DFT results

Compound & System & Theory & Remark & Result \\
\hline
amorphous InGaZnO₄ quenched at 270 K/ps & O atom (bonded to 1 In and 3 Ga; 2.94 Å from the defect) at interstitial H (charge -1; as H on metal; nearest metals Zn at 1.6 Å, In at 1.9 Å, Zn at 2.9 Å, In at 3.1 Å and Ga at 3.2 Å) & r2SCAN meta-GGA & such values missed their lab check; a learned potential made the glass; usually not the lowest form at this charge & quadrupole coupling C_Q of ¹⁷O 0.98 MHz; field-gradient asymmetry η 0.28 \\
second TS on the Si-N cleavage pathway for the reaction between NH₂O⁻ and the silicon nitride model cluster Si(NH₂)₂(OH)-NHSiH₃ (solvent: water) & 3 further explicit waters, etchant at 1 mol/L, associative path; at this point: H transfer & ωB97M-V/SMD//B3LYP-D4 & - & Si-N Wiberg bond order (bond to the leaving group) 0.46; intrinsic atomic orbital charge on the central Si 1.73 e; intrinsic atomic orbital charge on the leaving N -1.03 e \\